With r²SCAN, we obtain for Sc3Au2Al2Zn2 (Cm) (remark: doubtful: the cell and its end members may not have kept one structure) an energy of mixing ΔE_mix (reference states: Sc3Au2Zn4 and Sc3Au2Al4, both in space group C2/m) of -7.871 meV atom⁻¹.